Computed values

- ordered Zr$_{0.5}$Ti$_{0.5}$Ge$_{0.5}$Si$_{1.5}$ (space group C2), (001) in-plane biaxial strain of +2%, no out-of-plane cell relaxation: DFT (PBEsol) density of states within about 0.2 eV of the Fermi energy 0.348 states/eV per atom
- NiSb (space group F-43m): DFT (r2SCAN) density of states within about 0.2 eV of the Fermi energy 0.776 states/eV per atom, average band velocity magnitude at E$_{F}$ 7.331 10⁵ m/s
- rock-salt ZrN (space group Fm-3m), +4.5% biaxial strain in the (110) plane: RPBE density of states within about 0.2 eV of the Fermi energy 0.352 states/eV per atom, average band velocity magnitude at E$_{F}$ 9.442 10⁵ m/s, strain energy 63.91 meV atom⁻¹, average in-plane stress (σ$_{xx}$ + σ$_{yy}$)/2 (tensile > 0) 17.72 GPa
- ordered CdS$_{0.5}$Se$_{0.5}$ (space group R-3m), -1.6% equibiaxial strain in (0001): DFT (PBEsol) (remark: doubtful: the average over energy may be far from the value at the Fermi level itself, and can even change the other way) density of states within about 0.2 eV of the Fermi energy 0.133 states/eV per atom